Computed values

* SrY(BO₃)₂ [R3̄, rhombohedral]: r2SCAN average net Bader charge per Sr atom 1.70 e, average net Bader charge per Y atom 2.33 e, average net Bader charge per B atom 2.42 e, average net Bader charge per O atom -1.48 e
* Zr5NbMn6 [Immm]: r2SCAN per-atom electron population of the occupied Zr(4d) states 3.2, DOS-weighted average of E − EF over occupied Zr 4d states -1.82 eV, per-atom electron population of the occupied Nb(4d) states 4.6, DOS-weighted average of E − EF over occupied Nb 4d states -2.17 eV, per-atom electron population of the occupied Mn(3d) states 5.6, DOS-weighted average of E − EF over occupied Mn 3d states -2.77 eV